Computed values

| Formula | Symmetry | Functional | Formation enthalpy [eV per atom] |
|---|---|---|---|
| LiTl2Os3O12 | R-3m, no. 166 | r2SCAN | -1.1 |
| Ta2Ru5Ge | Pbam | r2SCAN | -0.4 |